r2SCAN predicts that the (10-11) LaAu2Zn3 surface (P6/mmm) has a work function of 4.11 eV.
r2SCAN gives the (20-1) La4IrO7 surface (C2/m) a work function of 3.46 eV.
r2SCAN predicts that the (111) Mg2Pd2Ga surface (C2/c) has a work function of 3.64 eV.
r2SCAN+rVV10 predicts that the (1-32) Ta3Ni7 surface (P-1) (spin polarization neglected) has a work function of 4.88 eV.
r2SCAN gives the (102) Ti3Nb2Mo surface (P2_1/m) a work function of 3.41 eV.
r2SCAN gives the (131) Zr3GeSi surface (Cmmm) a work function of 3.73 eV.
PBEsol gives the (310) surface of Sc8C2N3 (C2/m) a work function of 3.26 eV.
r2SCAN gives the (101) surface of Sc3Hf3N5 (C2/m) a work function of 2.57 eV.
r2SCAN predicts that the (001) Ag4SbSe5 surface (I4/m) has a work function of 4.84 eV.
r2SCAN gives the (0001) Y4As3 surface (R-3m) a work function of 3.93 eV.
r2SCAN gives the (123) Y3Rh3Ga8 surface (Immm) a work function of 4.16 eV.
r2SCAN predicts that the (100) surface of Cu2ScSe3 (C2/m) has a work function of 5.61 eV.
r2SCAN predicts that the (121) MnPd4 surface (I4/m) has a work function of 4.92 eV.
PBEsol predicts that the (210) surface of OsAl (Pm-3m) has a work function of 4.59 eV.
r2SCAN+rVV10 predicts that the (001) Cu3SiTe4 surface (I-42m) has a work function of 5.14 eV.
r2SCAN predicts that the (100) Ca4Hg3Bi surface (I4/mmm) has a work function of 3.21 eV.
r2SCAN+rVV10 predicts that the (310) LiSn4Se5 surface (I4/m) has a work function of 4.57 eV.
r2SCAN gives the (10-11) Mo3N2 surface (R-3m) a work function of 4.50 eV.
r2SCAN predicts that the (112) Fe3Co4Ga surface (P4/mmm) has a work function of 4.82 eV.
r2SCAN+rVV10 gives the (130) YAlC surface (Cmcm) a work function of 2.95 eV.
r2SCAN+rVV10 predicts that the (021) TaNbB surface (Cmcm) has a work function of 4.12 eV.
r2SCAN+rVV10 gives the (221) Na13Cd2 surface (P-1) a work function of 2.95 eV.
PBEsol predicts that the (112) ZrNbSi surface (I4/mmm) has a work function of 4.35 eV.
r2SCAN gives the (221) surface of L12 PdCu3 (Pm-3m) a work function of 4.61 eV.